Computed values

When the step SiH₄* → SiH₃* + H* on hfac-precovered Ru(0001) (1.3 hfac/nm²) (1.59 nm² cell, hfac: hexafluoroacetylacetonate) is calculated with r2SCAN+rVV10//rev-vdW-DF2 (remark: the same calculation in rev-vdW-DF2 missed its lab check on clean surfaces' barriers; no saddle, as the path falls straight to the products; a reactant or product has no intact minimum), the energy of the proposed path's top above the separately adsorbed products is 0.31 eV and the energy of the proposed path's top relative to the gas-phase reactant is -3.41 eV. When the reaction F* + H* → HF(g) (recombinative desorption) at facing atoms of two dimer rows (Si-F and Si-H) on otherwise hydrogen-terminated Si(001)-2×1 surface (simulation cell of area 2.36 nm²) is calculated with transition-state theory on rev-vdW-DF2//r2SCAN+rVV10 (remark: r2SCAN+rVV10 missed its lab check on barriers), the log10 of the rate constant of crossing the barrier in s⁻¹ (400 °C) is -8.6, the log10 of the rate constant of crossing the barrier in s⁻¹ (600 °C) is -3.5, the log10 of the rate constant of crossing the barrier in s⁻¹ (800 °C) is -0.3 and the log10 of the rate constant of crossing the barrier in s⁻¹ (1000 °C) is 1.9. When a C–Mg defect pair (C_{O}–Mg_{Hf}) in baddeleyite-type hafnium oxide (charge -1, spin 1/2, on the O site with 3 Hf at a mean 2.08 Å, about C1 symmetry, nucleus: O with 4 Hf at 2.15 to 2.22 Å, 2.65 Å from the atom with the most spin) is calculated with PBEsol on HSE06 geometries (remark: this charge is never the stable one), the isotropic ¹⁷O hyperfine coupling a is -13.7 MHz, the axial ¹⁷O hyperfine coupling b (A∥ = a + 2b) is -5.44 MHz and the net spin on the atom (in its Voronoi cell) is 0.036 electrons. We ran LAK on r2SCAN geometries on a Ga atom (bonded to 4 O; 3.97 Å from the defect) at two interstitial H from a split H2 (charge 0; as one H on metal and a hydroxyl; the metals nearest to either H are Ga at 1.6 Å, Ga at 2.4 Å, Ga at 2.5 Å, Zn at 2.8 Å and Ga at 3.0 Å) in amorphous Ga-Zn oxide (Ga:Zn = 5:1) (remark: such values missed their lab check; a learned potential made the glass) and found that its quadrupole coupling C_Q of ⁷¹Ga is 29.9 MHz. We ran r²SCAN on Ca at the Σ3 (111)[1-10] symmetric tilt grain boundary in bcc Mo (one solute atom per 0.69 nm²) (remark: only its sign was checked against measurements) and found that its Rice-Wang change in the work of separation per solute atom (negative if embrittling) (solute at its most stable site on either fracture surface) is -3.25 eV and its change in the work of separation per area (solute at its most stable site on either fracture surface) is -0.76 J/m². We ran r2SCAN-D4/SMD//B3LYP-D4 on Ta–O bond cleavage in TaO(OH)₂-OTaO(OH)₂ (a cluster model of Ta₂O₅) by H₃PO₄ in aqueous solution (1 further explicit water, [etchant] = 1 M, path with the metal binding the incoming group first) (remark: this method missed its lab check; includes the metal's uptake of water; the metal may hold too few waters; forms with a further bridge, which can be much lower, were left out) and found that its Gibbs energy of the reactant complex relative to the separated reactants (25 °C) is -41.1 kJ/mol, its Gibbs energy of the first intermediate relative to the separated reactants (with the bond whole and a new group other than water on the metal, 25 °C) is -82.4 kJ/mol, its Gibbs energy of the second transition state relative to the separated reactants (Ta-O forms and H transfer, 25 °C) is -77.5 kJ/mol, its Gibbs energy of the second intermediate relative to the separated reactants (with the bond whole and a new group other than water on the metal, 25 °C) is -95.6 kJ/mol, its Gibbs energy of the third transition state relative to the separated reactants (Ta-O breaks, 25 °C) is -35.7 kJ/mol and its Gibbs energy of the product complex relative to the separated reactants (25 °C) is -48.2 kJ/mol. We ran PBEsol on HSE06 geometries on a C–Mg defect pair (C_{N}–Mg_{Si}) in beta-silicon nitride (P6₃/m, #176) (charge 0, spin 1/2, on the N site with 3 Si at a mean 1.73 Å, about C1 symmetry, nucleus: Si with 3 N at 1.71 to 1.73 Å and 1 C at 1.91 Å, 1.91 Å from the atom with the most spin, the lower in isotropic coupling's size of 2 such) and found that its net spin on the atom (in its Voronoi cell) is 0.008 electrons. When the recoil ejection of SiF2 from the surface of reconstructed a-SiO₂ surface with OH, further modified with 2.8 HF per nm² (whole SiF₂ group kicked along the outward surface normal, 2 Si–O bonds to the surface, group's Si atom 3.09 Å below the topmost atom, 1.45 nm² cell, 0 K) is calculated with HSE06 on r2SCAN geometries (remark: not checked against measurements; a learned potential made the glass), the frozen-atom removal energy (to take neutral SiF2 far away with every atom frozen) is 10.04 eV.